{"compound": "Al7BN8", "space_group": "#8", "system": "Bi substitutional on Al, an ordered alloy, on the 4b site with 4 N neighbours at a mean 1.88 Å, with the pure elements as reservoirs", "method": "hybrid DFT (HSE06)", "remark": "not checked against measurements", "E_form (EF at midgap) [eV]": 7.15, "favoured charge state with the Fermi energy at the middle of the band gap [e]": 0.00, "defect formation energy at the valence band maximum (q = +2) [eV]": 3.44, "defect formation energy at the valence band maximum (q = +1) [eV]": 5.16, "defect formation energy at the valence band maximum (q = 0) [eV]": 7.15, "defect formation energy at the valence band maximum (q = -1) [eV]": 11.53}
{"compound": "Al2O3 (aluminum oxide)", "space_group": "R-3c", "system": "cleavage fracture along a (01-12) sheet of H_i defects, corundum-type structure, 2.05 H per nm² or 1 per 2 primitive cells of the plane, neutral cell, cut between atomic planes 1.35 Å apart, with O outermost on both sides", "method": "r2SCAN+rVV10 on r2SCAN geometries", "remark": "not checked against measurements; may depend on the slab's thickness", "segregation energy per H atom from the bulk to the relaxed fracture surface (negative for an embrittler) [eV]": -2.08, "relative change in relaxed work of separation with respect to the pure crystal [%]": -15.6, "relaxed cleavage energy (sum over both faces) [J m⁻²]": 3.71}
{"compound": "amorphous oxide of Ga and Zn in the atomic ratio 5:1", "system": "O atom (bonded to 3 Ga; 2.87 Å from the defect) at two interstitial H from a split H2 (charge 0; as one H on metal and a hydroxyl; the metals nearest to either H are Ga at 1.6 Å, Ga at 2.4 Å, Ga at 2.5 Å, Zn at 2.8 Å and Ga at 3.0 Å)", "method": "LAK on r2SCAN geometries", "remark": "such values missed their lab check; a learned potential made the glass", "¹⁷O C_Q [MHz]": 4.77}
{"compound": "diffusion of the interstitial C along the Σ3 (111)[1-10] symmetric tilt grain boundary in fluorite NiSi2", "method": "DFT (r2SCAN)", "remark": "not checked against measurements; some host atoms leave their sites in the lowest form", "Em along [1-10] [eV]": 0.78, "Em along [11-2] [eV]": 0.78, "migration barrier along the easiest direction, referenced to bulk [eV]": 0.22, "migration barrier in the easiest direction minus the bulk's, plus the segregation energy [eV]": -1.13}